Mo2AsP (space group P-6m2), neutral P vacancy, 36-atom cell, from the pure elements / r2SCAN+D3(BJ)-ATM / ΔEf 3.91 eV
Ti5WRu4 (space group #123), neutral vacant tungsten site, supercell of 40 atoms / PBEsol / density of states within about 0.4 eV of the Fermi energy 0.493 states/eV per atom
Sc4RhPt2Pd (space group #166), neutral scandium antisite on the palladium site, relative to the pure elements, supercell of 32 atoms / r2SCAN / ΔEf 2.42 eV
Y3ScGa2Se6 (space group #8) / r2SCAN / density 5.270 g/cm^3 / nearest-neighbor distance averaged over all atoms 2.807 angstrom / lattice parameter a 6.988 angstrom / unit cell dimension b 12.06 angstrom / cell parameter along the c axis 7.297 angstrom / β (conventional cell) 108.6 deg